Calculated properties

splitting of surface-bound C2H2 into 2 surface-bound CH fragments on rhodium(111) with a pre-existing silicon coverage of 15.9 atoms per nm², lateral cell area: 1.01 nm² | RPBE//rev-vdW-DF2 (remark: the clean surface's value is doubtful) | ΔETS relative to the clean surface (gas-phase reference for both): 0.95 eV
reaction Ru(acac)2(CO)2* → Ru(CH3C(O)CHC(CH2)O)(acac)(CO)2* + H* on Ru(0001) precovered with 13.2 Al per nm², 1.59 nm² cell, acac: acetylacetonate | rev-vdW-DF2 (remark: this method missed its lab check on clean surfaces' barriers; the surface itself rearranges; the search may have missed a lower arrangement of the layer; it binds differently on the clean surface) | ΔETS relative to the clean surface (gas-phase reference for both): 0.86 eV
the reaction Ir(EtCp)(cod)* → Ir(cod)* + (EtCp)* on Ir(111) precovered with 5.0 O per nm², 1.61 nm² cell, cod: 1,5-cyclooctadiene | r2SCAN+rVV10//rev-vdW-DF2 (remark: the same calculation in rev-vdW-DF2 missed its lab check on clean surfaces' barriers; the saddle is mainly another motion than the bond's breaking; the clean surface's value is doubtful) | ΔETS relative to the clean surface (gas-phase reference for both): -0.03 eV
the reaction H2* → 2 H* on Mo(321) precovered with 7.2 C per nm², 1.11 nm² cell | optB88-vdW//rev-vdW-DF2 (remark: the same calculation in rev-vdW-DF2 missed its lab check on clean surfaces' barriers; the surface itself rearranges; the clean surface's value is doubtful) | ΔETS relative to the clean surface (gas-phase reference for both): 0.00 eV
the reaction OH* → H* + O* on Si-terminated tetragonal MoSi2(112) precovered with 12.1 O per nm², 1.24 nm² cell | rev-vdW-DF2 (remark: this method missed its lab check on clean surfaces' barriers; the layer has a lower arrangement that the search missed; the barrier may be too high, as the path starts above the reactants' lowest state; the surface itself rearranges; may include a further rebuilding of the surface) | ΔETS relative to the clean surface (gas-phase reference for both): 0.05 eV
reaction Ni(acac)2* → Ni(CH3C(O)CC(CH3)O)(acac)* + H* on Al/Ni-terminated NiAl(110) precovered with 7.3 CH3 per nm², 1.64 nm² cell, acac: acetylacetonate | r2SCAN+rVV10//rev-vdW-DF2 (remark: the same calculation in rev-vdW-DF2 missed its lab check on clean surfaces' barriers; it binds differently on the clean surface) | ΔETS relative to the clean surface (gas-phase reference for both): 1.15 eV
reaction Al(Me-amd)* → Al* + Me-amd* on Al-terminated θ-CuAl2(001) precovered with 8.2 N per nm², 1.46 nm² cell, Me-amd: N,N'-dimethylacetamidinate | r2SCAN+rVV10//rev-vdW-DF2 (remark: the same calculation in rev-vdW-DF2 missed its lab check on clean surfaces' barriers; the saddle has no imaginary mode on a rigid slab; the surface itself rearranges; the search may have missed a lower arrangement of the layer; may include a further rebuilding of the surface; the barrier may be too low, as DFT didn't follow the whole path; DFT didn't follow the whole path; it binds differently on the clean surface) | ΔETS relative to the clean surface (gas-phase reference for both): 0.33 eV